Computed values

r2SCAN+rVV10 run on single Ir atom on suspended 1H-MoS₂ monolayer with a nearest opposite-face pair of S vacancies at 2% biaxial tension, transition state for permeation through the layer finished: atom-to-midplane distance of the sheet = 0.01 angstrom, Bader charge of Ir = -0.73 e, Hirshfeld magnetic moment of Ir = 0.08 μB, total spin magnetic moment = 1 μB, shortest iridium–molybdenum distance = 2.29 angstrom, distortion energy of the sheet = 2.85 eV